Compound & Case & Method & Remark & Result \\
\hline
amorphous Al2O3 with 7.2 OH per nm² & surface Al atom (bonded to 5 O, and to N of the adsorbate; 1.8 Å below the adsorbate-free surface's top heavy atom) beside intact adsorbed W(NtBu)2(NMe2)2, coverage 0.45 per nm² & HSE06 ΔSCF on r²SCAN+rVV10 geometries & its lab check passed, but had no case like this; one small patch, and a learned potential made the glass; the surface is metastable, as it has a lower form; its calibration, in a metal, may not carry over; at best metastable, as a reacted form is lower & BE(Al 2p3/2) relative to E$_{vac}$ of the surface prior to adsorption (single-line experimental calibration) 79.40 eV \\
Al(111) (clean surface) & surface Al atom (bonded to 7 Al, and to O of the adsorbate; 0.2 Å above the adsorbate-free surface's top heavy atom) beside intact adsorbed HCOOH, coverage 0.91 per nm² & PBEsol ΔSCF on r²SCAN+rVV10 geometries & its lab check passed, but had no case like this & Al 2p3/2 BE (vs. E$_{F}$, one-point calibration to experiment) 72.89 eV; Al 2p3/2 BE shift from the substrate signal 0.24 eV \\